| Compound | Symmetry | Case | Theory | Remark | Result |
|---|---|---|---|---|---|
| silicon-I | - | nearest-neighbor Al_Si–O_i pair, charge 0, spin 1/2, about Cs symmetry, nucleus: Si with 3 Si at 2.31 to 2.34 Å and 1 Al at 2.55 Å, with the most spin | r2SCAN on HSE06 geometries | this charge is never the stable one; probably depends on the cell's size; sensitive to the k-mesh | spin density integrated over the atom's Voronoi cell 0.206 electrons |
| an extra K atom in amorphous Si4O5N2 | - | charge +1, mean over cells | r²SCAN | a learned potential made the glass | atoms-in-molecules charge of K at the migration TS 0.84 e; N↑ − N↓ at the saddle point of migration 0 μ_B; distance between K and the closest neighboring atom in the activated state of migration 2.35 Å; E_strain(TS) of the amorphous host, migration 0.71 eV |
| Nb(N(CH3)2)4(ad) → Nb(N(CH3)2)3(ad) + N(CH3)2(ad) on NbSi2(10-12) (Si-terminated) | - | - | optB88-vdW//rev-vdW-DF2 | this method puts whole depositions too far uphill | ΔE of reaction with adsorbates at infinite separation -1.91 eV |
| gas-phase reaction Al(NMe2)2(OiPr) → Al(NMe2)(OiPr) + NMe2 | - | - | PBE0-D3(BJ) | - | reactant Al-N distance to the leaving group 1.775 Å; overall Wiberg-Mayer bond order between the leaving ligand and the rest of the complex 0.84; relaxed force constant of the dissociating bond 378 N/m; Σq_Bader over the atoms of the leaving ligand, reactant state -0.81 e; ΔE_elec for dissociation into unrelaxed fragments 376 kJ mol⁻¹ |
| P42/nmc-phase ZrO2 with 12.5% Ge on the cation sublattice, dopants filling neighbouring cation planes one by one, the planes normal to the c axis of the polar phase | - | stress-free, Zr28Ge4O64 cell | HSE | not checked against measurements; the tetragonal cell is distorted, and is tetragonal only on average | computed energy gap (counting any defect levels) 5.83 eV |
| gas-phase reaction Zr(vinyl)(OMe)3 → ZrH(OMe)3 + C2H2 | - | - | transition-state theory on ωB97M-V//PBE0-D3(BJ) | not checked against measurements | log10 k∞ (s⁻¹) at 200 °C -8.1; log10 k∞ (s⁻¹) at 300 °C -4.3; log10 k∞ (s⁻¹) at 400 °C -1.7 |
| LaPt | Cmcm | - | PBEsol + Boltzmann transport | the same calculation in r2SCAN missed its lab check | electron mean free path λ along a at 295 K, from the ρλ product and the phonon-limited resistivity 6.91 nm; phonon-limited electron mean free path at 295 K along the b axis, calculated as ρλ divided by the phonon-limited resistivity 7.12 nm; electron mean free path in the c direction at 295 K, as the ρλ product over the electron-phonon resistivity 7.16 nm; current-weighted average electronic mean free path in the a direction at 295 K 7.54 nm; b-axis electron mean free path at 295 K (current-weighted average) 7.64 nm; current-weighted electron mean free path along the c axis at 295 K 7.43 nm |
| Y-doped antipolar orthorhombic Pbca HfO2 with 18.8% Y on the cation sites and 4.69% charge-compensating O vacancies on the O sites | - | stress-free, one quasi-random Hf26Y6O61 cell | r2SCAN+rVV10 | a more distorted form of the stress-free antipolar phase is lower | average Bader charge per Y atom 2.25 e; average Bader charge per Hf atom 2.72 e; average Bader charge per O atom -1.38 e |
| amorphous HfO2 at zero adsorbate coverage | - | etch step (*F)3(*O)2(*OH)HfF → the surface without it + HfF4(g) (HfF4 leaving; once the site has reacted with 4 HF), 1.19 nm² cell | ωB97M-V//r2SCAN+rVV10 | not checked against measurements; one patch of a glass that a learned potential made | overall reaction energy to the desorbed products 4.20 eV |
| aqueous [Ru(C2H7O7P2)(H2O)5]²⁺ | - | octahedral, doublet, ligand bound by 1 phosphoryl O, protonated at alcohol O and phosphoryl O ×3; ligand, in any protonation state: 1-hydroxyethane-1,1-diphosphonate | ωB97M-V/SMD//B3LYP-D4 with no outer waters | - | E(HOMO) -10.048 eV; LUMO energy level (E_LUMO, potentially a diffuse state) -1.365 eV; Gibbs energy of solvation in a continuum solvent -882.2 kJ mol⁻¹; dipole moment about the center of mass 12.51 D |
| 5-layer stack of WS2 in AbA BcB CbC BcB CaC stacking | - | sites lettered from the bottom, anions in capitals | HSE06-D3(BJ) on r2SCAN+rVV10 geometries | not checked against measurements | electrostatic potential step Δφ across the slab (vacuum above minus below) -97.5 mV; out-of-plane dipole moment per unit area P_2D (positive upward) -0.863 pC/m |
| gas-phase reaction Ru(cymene) + Si(OH)(NH2)3 → RuH(OSi(NH2)3)(cymene) | - | second reactant: a molecular model of a silanol on nitride; surface modeled: silicon nitride; cymene: p-cymene | ωB97M-V//ωB97X-D3(BJ) (ωB97X-V for some structures) | not checked against measurements; another of the model's groups binds in the highest saddle, which may lie too low | Δ‡H at 298 K (singlet PES, referenced to separated reactants) -79.9 kJ mol⁻¹ |